Computed values

1. Cd3MgS2Se2(11-20) surface (R3m), 4.2 Å thick film: r2SCAN+D3(BJ)-ATM ionization potential 6.3 eV
2. cubic double perovskite AlO6SbSr2: B3LYP calculated widest gap near the Fermi level 4.258 eV, calculated gap between filled and empty levels 4.258 eV
3. HfS3Se3Zr2, Vac_Zr^{0} center (site 2 of 2) in a sheet, supercell size: 27 atoms: r2SCAN height between the outermost atoms 3.525 Å, mean outward shift of the defect site's first shell of neighbours 0.314 Å, largest shift of a host atom 1.559 Å
4. MoS3SeW (C2/m): HSEsol calculated band gap 1.3 eV
5. NOTi10 (P-1): r2SCAN density 4.707 g/cm³, mean distance to the nearest neighbour 2.066 Å, lattice constant a 5.113 Å, lattice constant b 5.582 Å, lattice constant c 7.575 Å, mean distance from O to its 6 nearest neighbours 2.080 Å
6. AlCuRh14 (P4/mmm), Vac_Rh^{0} center (site 5 of 5), supercell size: 32 atoms: r2SCAN mean outward shift of the defect site's first shell of neighbours -0.031 Å, largest shift of a host atom 0.070 Å
7. K2Po2Zn (Ibam): r2SCAN lattice constant a 7.447 Å, lattice constant b 14.42 Å, lattice constant c 7.142 Å
8. AlAs4Ga2In (Pm), Vac_Al^{0} center, 32-atom supercell, referenced to the pure elements: revTPSS (remark: doubtful: it includes the strain energy of another functional's geometry) defect formation energy 3.3 eV
9. CaMg5Y4(101) surface (P4/mmm), 11.1 Å thick film: r2SCAN+D3(BJ) work function 3.1 eV
10. Cu2GeHgSTe3(010) surface (Cm), 12.7 Å thick film: r2SCAN ionization potential 5.2 eV
11. Sc5Rh2Au (Fmmm): HSE06 density of states within about 0.4 eV of the Fermi level 0.627 states/eV per atom
12. In2LaMgZn (I-4m2), Vac_Zn^{0} center, supercell size: 25 atoms: r2SCAN mean outward shift of the defect site's first shell of neighbours -0.152 Å, largest shift of a host atom 0.176 Å
13. La2Au4Zn2AlGa (C222): HSE06 energy of formation -0.7 eV per atom
14. O4TiW(100) surface (P2_12_12), 7.0 Å thick film: PBEsol (remark: doubtful: the average over energy may be far from the value at the Fermi level itself, and can even change the other way) density of states within about 0.2 eV of the Fermi level 0.557 states/eV per atom
15. As2Ga7P3Sb2 (Cm), Vac_P^{0} center (site 2 of 3), 42-atom supercell, referenced to the pure elements: r2SCAN defect formation energy 2.4 eV
16. CaIrNiP2(100) surface (I-4m2), 9.9 Å thick film: PBEsol surface energy 1.2 J/m²